- Y4Pt3Au in Pmm2: DFT-r2SCAN real relative permittivity (n² − k²) at 633 nm -1.7, optical dielectric constant (imaginary part, 633 nm) 9.0
- Sr5Au2O8 in I4/mmm: DFT-r2SCAN Vzz(O) 13.9 ×10²¹ V/m², EFG asymmetry parameter η at the O site 0.10, magnitude of the O quadrupole coupling constant 8.62 MHz, highest nuclear quadrupole resonance frequency of oxygen 2.58 MHz
- CsTl2VBr8 in P2/m: r²SCAN+rVV10 magnitude of the V spin magnetic moment with spin-orbit coupling 1.45 Bohr magnetons
- ZrMoB3 in Cmcm: DFT-r2SCAN D(EF) 0.24 per eV per atom